[r2SCAN shifted to the HSE06 gap] Na7Al(CO3)2(HCO3)2F4 [P-1]: long-wavelength refractive index = 1.48, optical permittivity ε_opt = 2.20, refractive index at a wavelength of 589 nm = 1.49, long-wavelength birefringence = 0.158, refractive-index anisotropy at 589 nm = 0.165, Abbe coefficient = 74 [lab value: refractive index = 1.358 (barentsite, at 589 nm, least principal value)]
[r2SCAN+rVV10 shifted to the HSE06 gap] C10H18Cl3N2O5Tb [P-1]: long-wavelength refractive index = 1.74, optical permittivity ε_opt = 3.04, refractive index at a wavelength of 589 nm = 1.79, long-wavelength birefringence = 0.290, refractive-index anisotropy at 589 nm = 0.355, Abbe coefficient = 19
[r2SCAN+rVV10 shifted to the HSE06 gap] ordered Cs1.5K0.5MoS4 [P-3m1]: long-wavelength refractive index = 2.22, optical permittivity ε_opt = 4.92, refractive index at a wavelength of 589 nm = 2.48, long-wavelength birefringence = 0.044, refractive-index anisotropy at 589 nm = 0.038, direct optical absorption onset E_onset at 1 μm⁻¹ = 2.79 eV
[r2SCAN+rVV10 shifted to the HSE06 gap] GaAl4Sb5 [Imm2]: long-wavelength refractive index = 3.23, optical permittivity ε_opt = 10.4, refractive index at a wavelength of 589 nm = 3.87, long-wavelength birefringence = 0.009, refractive-index anisotropy at 589 nm = 0.038, direct optical absorption onset E_onset at 1 μm⁻¹ = 1.90 eV
[r2SCAN+rVV10 shifted to the HSE06 gap] Nd3S2Cl5 [P2_1/c]: long-wavelength refractive index = 2.11, optical permittivity ε_opt = 4.46, refractive index at a wavelength of 589 nm = 2.18, long-wavelength birefringence = 0.072, refractive-index anisotropy at 589 nm = 0.085, Abbe coefficient = 23
[r2SCAN shifted to the HSE06 gap+SOC] URbO3Br [P2_1/m]: long-wavelength refractive index = 1.86, optical permittivity ε_opt = 3.46, refractive index at a wavelength of 589 nm = 1.93, long-wavelength birefringence = 0.081, refractive-index anisotropy at 589 nm = 0.147, Abbe coefficient = 14
[r2SCAN shifted to the HSE06 gap] KNO3-IV: long-wavelength refractive index = 1.56, optical permittivity ε_opt = 2.44, refractive index at a wavelength of 589 nm = 1.58, long-wavelength birefringence = 0.160, refractive-index anisotropy at 589 nm = 0.172, Abbe coefficient = 43 [lab value: refractive index = 1.335 (at 589 nm, lower of two listed indices), size of the birefringence = 0.17 (orthorhombic nitre, at 589 nm)]
[r2SCAN shifted to the HSE06 gap] AgNa2RbO2 [Pnnm]: long-wavelength refractive index = 1.84, optical permittivity ε_opt = 3.39, refractive index at a wavelength of 589 nm = 1.91, long-wavelength birefringence = 0.084, refractive-index anisotropy at 589 nm = 0.093, Abbe coefficient = 16
[r2SCAN+rVV10 shifted to the HSE06 gap] BeTe [P-3m1]: long-wavelength refractive index = 2.59, optical permittivity ε_opt = 6.69, refractive index at a wavelength of 589 nm = 2.73, long-wavelength birefringence = 0.043, refractive-index anisotropy at 589 nm = 0.057, Abbe coefficient = 15 [lab value: BeTe (F-43m): refractive index = 2.65 (at 589 nm); BeTe (zinc blende, F-43m): electronic permittivity = 7 (298 K, infrared reflection)]
[r2SCAN shifted to the HSE06 gap+SOC] Pb2Rb3Br3Cl4 [Imm2]: long-wavelength refractive index = 1.93, optical permittivity ε_opt = 3.73, refractive index at a wavelength of 589 nm = 2.17, long-wavelength birefringence = 0.145, refractive-index anisotropy at 589 nm = 0.364, direct optical absorption onset E_onset at 1 μm⁻¹ = 2.18 eV
[r2SCAN shifted to the HSE06 gap] Pu3PdCs2O12 [C2/m]: long-wavelength refractive index = 2.66, optical permittivity ε_opt = 7.06, refractive index at a wavelength of 589 nm = 2.55, long-wavelength birefringence = 0.589, refractive-index anisotropy at 589 nm = 0.297, direct optical absorption onset E_onset at 1 μm⁻¹ = 1.37 eV
[r2SCAN shifted to the HSE06 gap] V2RuTlO8 [C2/m]: long-wavelength refractive index = 2.34, optical permittivity ε_opt = 5.48, refractive index at a wavelength of 589 nm = 2.68, long-wavelength birefringence = 0.150, refractive-index anisotropy at 589 nm = 0.395, direct optical absorption onset E_onset at 1 μm⁻¹ = 1.97 eV
[r2SCAN shifted to the HSE06 gap] W2CuYBa4O12 [P4/mmm]: long-wavelength refractive index = 2.19, optical permittivity ε_opt = 4.78, refractive index at a wavelength of 589 nm = 2.32, long-wavelength birefringence = 0.006, refractive-index anisotropy at 589 nm = 0.017, direct optical absorption onset E_onset at 1 μm⁻¹ = 2.42 eV
[r2SCAN shifted to the HSE06 gap+SOC] PbRbPS4 [P2_12_12_1]: long-wavelength refractive index = 2.34, optical permittivity ε_opt = 5.47, refractive index at a wavelength of 589 nm = 2.49, long-wavelength birefringence = 0.099, refractive-index anisotropy at 589 nm = 0.150, Abbe coefficient = 11
[r2SCAN shifted to the HSE06 gap] LiNaSiF6 [P312]: long-wavelength refractive index = 1.34, optical permittivity ε_opt = 1.80, refractive index at a wavelength of 589 nm = 1.35, long-wavelength birefringence = 0.005, refractive-index anisotropy at 589 nm = 0.005, Abbe coefficient = 150
[r2SCAN+rVV10 shifted to the HSE06 gap] C8H18ClLiN2O4 [Fdd2]: long-wavelength refractive index = 1.55, optical permittivity ε_opt = 2.41, refractive index at a wavelength of 589 nm = 1.57, long-wavelength birefringence = 0.028, refractive-index anisotropy at 589 nm = 0.029, Abbe coefficient = 57
[r2SCAN shifted to the HSE06 gap] AgErBaS3 [C2/m]: long-wavelength refractive index = 2.41, optical permittivity ε_opt = 5.80, refractive index at a wavelength of 589 nm = 2.58, long-wavelength birefringence = 0.021, refractive-index anisotropy at 589 nm = 0.086, direct optical absorption onset E_onset at 1 μm⁻¹ = 2.66 eV
[r2SCAN+rVV10 shifted to the HSE06 gap] TlHfPS5 [P-1]: long-wavelength refractive index = 2.42, optical permittivity ε_opt = 5.87, refractive index at a wavelength of 589 nm = 2.57, long-wavelength birefringence = 0.132, refractive-index anisotropy at 589 nm = 0.181, Abbe coefficient = 12
[r2SCAN+U shifted to the HSE06 gap] V2Si2O7 [Fd-3m]: long-wavelength refractive index = 2.06, optical permittivity ε_opt = 4.26, refractive index at a wavelength of 589 nm = 2.11, Abbe coefficient = 29, direct optical absorption onset E_onset at 1 μm⁻¹ = 3.84 eV, computed blueshift of the absorption onset from the bandgap = 0.20 eV
[r2SCAN+rVV10 shifted to the HSE06 gap] TcCs3N3 [C2/m]: long-wavelength refractive index = 2.28, optical permittivity ε_opt = 5.21, refractive index at a wavelength of 589 nm = 2.53, long-wavelength birefringence = 0.432, refractive-index anisotropy at 589 nm = 0.641, direct optical absorption onset E_onset at 1 μm⁻¹ = 2.22 eV
[r2SCAN+rVV10 shifted to the HSE06 gap] C14H14BrNO3 [P-1]: long-wavelength refractive index = 1.83, optical permittivity ε_opt = 3.35, refractive index at a wavelength of 589 nm = 1.92, long-wavelength birefringence = 0.414, refractive-index anisotropy at 589 nm = 0.545, Abbe coefficient = 11
[r2SCAN+rVV10 shifted to the HSE06 gap] RbSb4F13 [I4/m]: long-wavelength refractive index = 1.66, optical permittivity ε_opt = 2.77, refractive index at a wavelength of 589 nm = 1.69, long-wavelength birefringence = 0.015, refractive-index anisotropy at 589 nm = 0.016, Abbe coefficient = 40
[r2SCAN+rVV10 shifted to the HSE06 gap] AgNa2SbCl6 [R3]: long-wavelength refractive index = 1.98, optical permittivity ε_opt = 3.93, refractive index at a wavelength of 589 nm = 2.07, long-wavelength birefringence = 0.010, refractive-index anisotropy at 589 nm = 0.014, Abbe coefficient = 14
[r2SCAN+rVV10 shifted to the HSE06 gap] Bi2TmTl3Se6 [C2/m]: long-wavelength refractive index = 3.47, optical permittivity ε_opt = 12.0, refractive index at a wavelength of 589 nm = 4.53, long-wavelength birefringence = 0.078, refractive-index anisotropy at 589 nm = 0.237, direct optical absorption onset E_onset at 1 μm⁻¹ = 1.86 eV
[r2SCAN shifted to the HSE06 gap] AlBiCaO4 [Cmcm]: long-wavelength refractive index = 2.08, optical permittivity ε_opt = 4.31, refractive index at a wavelength of 589 nm = 2.16, long-wavelength birefringence = 0.074, refractive-index anisotropy at 589 nm = 0.069, Abbe coefficient = 16
[r2SCAN+rVV10 shifted to the HSE06 gap] Sm2TmIn3Se6 [C2/m]: long-wavelength refractive index = 2.93, optical permittivity ε_opt = 8.59, refractive index at a wavelength of 589 nm = 3.43, long-wavelength birefringence = 0.161, refractive-index anisotropy at 589 nm = 0.389, direct optical absorption onset E_onset at 1 μm⁻¹ = 2.08 eV
[r2SCAN+rVV10 shifted to the HSE06 gap] RuTl2Br6 [C2/m]: long-wavelength refractive index = 2.49, optical permittivity ε_opt = 6.20, refractive index at a wavelength of 589 nm = 3.09, long-wavelength birefringence = 0.106, refractive-index anisotropy at 589 nm = 0.380, direct optical absorption onset E_onset at 1 μm⁻¹ = 1.49 eV
[r2SCAN+rVV10 shifted to the HSE06 gap] HfTiSe4 [P2/m]: long-wavelength refractive index = 3.81, optical permittivity ε_opt = 14.5, refractive index at a wavelength of 589 nm = 3.97, long-wavelength birefringence = 0.993, refractive-index anisotropy at 589 nm = 1.473, direct optical absorption onset E_onset at 1 μm⁻¹ = 0.63 eV
[r2SCAN+rVV10 shifted to the HSE06 gap] Cs3OAt [P6_3/mmc]: long-wavelength refractive index = 1.89, optical permittivity ε_opt = 3.58, refractive index at a wavelength of 589 nm = 1.97, long-wavelength birefringence = 0.026, refractive-index anisotropy at 589 nm = 0.045, direct optical absorption onset E_onset at 1 μm⁻¹ = 2.73 eV
[r2SCAN+U shifted to the HSE06 gap] AlPdNiF6 [C2/c]: long-wavelength refractive index = 1.50, optical permittivity ε_opt = 2.24, refractive index at a wavelength of 589 nm = 1.51, long-wavelength birefringence = 0.021, refractive-index anisotropy at 589 nm = 0.023, Abbe coefficient = 53
[r2SCAN shifted to the HSE06 gap+SOC] ScBeNaTe3 [Cmcm]: long-wavelength refractive index = 2.81, optical permittivity ε_opt = 7.89, refractive index at a wavelength of 589 nm = 3.27, long-wavelength birefringence = 0.312, refractive-index anisotropy at 589 nm = 0.627, direct optical absorption onset E_onset at 1 μm⁻¹ = 1.45 eV
[r2SCAN+U shifted to the HSE06 gap] CrBaRbF6 [Imma]: long-wavelength refractive index = 1.47, optical permittivity ε_opt = 2.15, refractive index at a wavelength of 589 nm = 1.48, long-wavelength birefringence = 0.026, refractive-index anisotropy at 589 nm = 0.027, Abbe coefficient = 77